PET-OMat-S (machine-learned potential) gives MgIn2As2 in P63/mmc, No. 194 a volume of 25.6 Å³ per atom.

HSE06 hybrid DFT predicts that a neutral v_{Au} center (5-fold site) in Sr2MgAu3Ga4 in P-4m2, No. 115 (simulation box of 30 atoms) has a density of states within about 0.4 eV of the Fermi level of 0.398 states/eV per atom.

HSEsol gives an ultrathin sheet of WMo3Se4Te4 in Cm, No. 8 (1-layer slab) (remark: doubtful) an electron affinity of 4.00 eV.

HSE06 hybrid DFT predicts that BeZnTe2 in P-4m2, No. 115 has a calculated widest gap near the Fermi level of 2.544 eV and a calculated gap between filled and empty levels of 2.544 eV.

r2SCAN meta-GGA gives the (010) surface plane of MgCdZn3Te5 in Cm, No. 8 (4.4-Å-thick slab) an electron affinity of 2.90 eV.

r2SCAN+rVV10 predicts that the (010) surface plane of scandium aluminate in P21/m, No. 11 (9.7-Å-thick slab) has an electron affinity of 1.52 eV.

r2SCAN+rVV10 predicts that the (100) surface of YCo2AlC in Cmcm (3.8 Å film) has a work function of 3.98 eV.

r2SCAN meta-GGA gives Ba3Ca3As4P2 in R32, No. 155 a volume of 30.8 Å³ per atom.

HSE06 hybrid DFT gives a neutral Zr_{Pd} center in Zr2PtPdCu2In2 in P-4m2, No. 115 (simulation box of 32 atoms) a density of states within about 0.4 eV of the Fermi level of 0.424 states/eV per atom.

BEEF-vdW gives an Al_{Ni} center in nickel cobaltite in I41/amd, No. 141 (on 1 of 4 sublattice sites) (remark: doubtful: it includes the strain energy of another functional's geometry) a substitution energy of -4.82 eV.

DFT (PBEsol) predicts that a Cd_{Zn} center (8-fold site) in Pd4Zn2SnGe in P4/mmm, No. 123 (on 1 of 8 sublattice sites) has a substitution energy of 0.51 eV.

r2SCAN meta-GGA gives an Al_{Zn} center in Y5AgZn2 in Fmmm, No. 69 (on 1 of 8 sublattice sites) a lattice constant a of 10.58 Å, a lattice constant b of 10.38 Å, a lattice constant c of 15.23 Å, a mean distance from the doped site to its nearest neighbour of 2.562 Å and a change in volume per atom of 0.447 %.

SevenNet-0 (machine-learned potential) predicts that a Sc_{Ba} center in Ba2LaNbO6 in C2/m, No. 12 (on 1 of 6 sublattice sites) has a substitution energy of 0.14 eV.

rVV10 predicts that a neutral Hf vacancy (12-fold site) in HfZrS3Te in P2/m (24-atom cell) has a largest shift of a host atom of 0.380 Å.

HSE06 hybrid DFT gives the (100) surface plane of HgTlCl in P4/nmm, No. 129 (10.9-Å-thick slab) an ionization energy of 5.00 eV.

SG4 predicts that a neutral Ru_{Nb} center in Nb2RuIr9 in P4/mmm, No. 123 (48-atom simulation cell, with respect to the elemental phases) (remark: doubtful: it includes the strain energy of another functional's geometry) has a formation energy of 2.71 eV.